First-principles data

Compound & Theory & Remark & Thermochemical threshold energy at 0 K [eV] \\
\hline
dissociative electron ionisation of an isolated RhHF$_{2}$ molecule giving neutral RhHF, F⁺ and 2 outgoing electrons & B2GP-PLYP-D3(BJ)//ωB97X-D3(BJ) & not checked against measurements & 21.23 \\